compound & case & method & result \\
\hline
gaseous GaMe & - & PBE0-D3(BJ) & R(Ga-C), central atom-ligand 2.027 Å; IAO net atomic charge on the central gallium atom 0.37 e; central-atom Ga charge from Bader charge analysis 0.52 e \\
gaseous Ga(iPr)⁺ & doublet, cation of: isopropylgallium & ωB97X-D3(BJ) & distance from the gallium centre to a ligand carbon atom 2.243 Å \\
gaseous GaMe(OMe) & name: methoxo(methyl)gallium & ωB97X-D3(BJ) & distance from the gallium centre to a ligand carbon atom 1.995 Å; internuclear separation R(Ga–O) 1.799 Å; ∠C–Ga–O 113 ° \\
reactant complex (RC) for the ligand-exchange reaction Ga(CH$_{3}$)$_{3}$ + Al(CH$_{3}$)$_{2}$Cl → Ga(CH$_{3}$)$_{2}$Cl + Al(CH$_{3}$)$_{3}$ in the gas phase & singlet & ωB97X-D3(BJ) & gallium–carbon distance for the bond that the reaction cleaves 2.20 Å; Mayer bond order for the gallium–carbon bond that undergoes cleavage in the reaction 0.50; aluminum–chlorine distance for the bond that the reaction cleaves 2.13 Å; Mayer bond order for the aluminum–chlorine bond that undergoes cleavage in the reaction 1.12; r_Ga–Cl (bond formed during the reaction) 3.81 Å; MBO of the Ga–Cl bond that forms in the reaction 0.00 \\